Simulation summary

Crystal  Symmetry  System  Functional  Remark  Result
ZrFe4Au  F-43m  -1.5% biaxial strain in the (001) plane, other dimensions held  HSE  -  DOS near EF (about ±0.2 eV) 0.506 states/eV per atom; spin polarization near EF -8.63 %; largest atomic spin magnetic moment 2.974 μB; elastic strain energy 6.663 meV atom⁻¹; mean in-plane stress σ∥ (positive = tensile) -5.147 GPa
GaAl2As3  P3m1  +0.8% biaxial strain in the (11-20) plane  GGA-PBEsol  -  a-axis lattice constant 4.041 Å; cell length c 9.925 Å; crystal density 4.149 g/cm³; average nearest-neighbor distance 2.467 Å; min. Ga–1NN distance 2.470 Å; d_max from Ga to its first coordination shell 2.480 Å
Sc2Au3Cu  P4mm  -  MACE-MPA-0 (machine-learned potential)  -  atomic volume 18.0 Å³ per atom
Nb2W2TiC5  P3m1  -  GGA-PBEsol  -  compression modulus 315 GPa
LaAgMgGa4  P4/mmm  -  r²SCAN  -  DOS near EF (about ±0.2 eV) 0.432 states/eV per atom
Rb2NaBeF6  Fm-3m  -  HSE  -  C11 -11.56 GPa; C12 71.72 GPa; C44 12.17 GPa
In4As3Sb  R3m  -  r²SCAN  -  lowest optical phonon frequency at Γ (imaginary shown as negative) 31.59 cm^-1
Lu2OSeF2  R-3m  +1% biaxial strain in the (11-20) plane  GGA-PBEsol  -  lowest optical phonon frequency at Γ (imaginary shown as negative) 50.54 cm^-1; mean high-frequency relative permittivity 5.108; static refractive index n(0) averaged over directions 2.260
AlSBr  Pmn21  -  HSE06+D3  -  atomic volume 26.8 Å³ per atom
BaSr  Fd-3m  -  r²SCAN  doubtful  electron-phonon coupling constant λ 0.376; electronic mean free path at T = 300 K 12.54 nm
SrIrNiB2  I-4m2  -  MACE-MPA-0 (machine-learned potential)  -  Voigt–Reuss–Hill shear modulus 45.74 GPa; E_Hill 116.8 GPa; C11 202.5 GPa; C12 38.37 GPa; C13 48.18 GPa; C33 124.1 GPa
Y6C2NO3  C2/m  -  SevenNet-0 (machine-learned potential)  without LO-TO splitting  ω_max(Γ) 475 cm^-1